* C₁₈H₁₆O₅ in Cc: r2SCAN+rVV10 volume 9 Å³ per atom
* Co₂La₂Cl in P6̄m2: DFT-r2SCAN volume 24 Å³ per atom
* Sr₅Mn₄O₁₃C in Pm: r2SCAN+U volume 13 Å³ per atom
* Rb₂Ge₂S₅ in C2/c: r2SCAN+rVV10 volume 28 Å³ per atom